DFT results

r²SCAN+rVV10 predicts that wurtzite AlN with 16.7% Mg and 16.7% Hf on the cation sublattice ((0001) film, ε<sub>xx</sub> = ε<sub>yy</sub> = 0%, single SQS cell (Al<sub>32</sub>Mg<sub>8</sub>Hf<sub>8</sub>N<sub>48</sub>)) has a mean Bader charge of Mg of 1.70 e.